Simulation summary

1. vacancy-compensated Co-doped Pca2₁ Hf0.5Zr0.5O2, Co on 6.25% of cation sites and vacancies on 3.12% of O sites, no applied stress, one SQS realization with cell contents Hf15Zr15Co2O62: LDA (remark: not checked against measurements) unit-cell edge length a 5.172 Å, b-axis lattice constant 4.993 Å, lattice parameter c 5.026 Å
2. Ca/Ta co-substituted wurtzite AlN with cation-site fractions of 8.33% Ca and 4.17% Ta, no applied stress, one SQS realization with cell contents Al42Ca4Ta2N48: r²SCAN (remark: not checked against measurements) unit-cell edge length a 3.181 Å, lattice parameter c 5.041 Å